compound; space group; system; method; remark; result
β1-trinickel silicide; -; at p = 1.5 GPa; GGA-PBEsol; doubtful; electronic DOS in a window of about ±0.2 eV centered on the Fermi energy 0.454 states/eV per atom
Ge₂Si; I4₁/amd; +2% isotropic strain within the (001) plane; Tersoff (force field); -; "strain energy per atom 8.052 meV atom⁻¹; mean biaxial stress (tension positive) 2.898 GPa"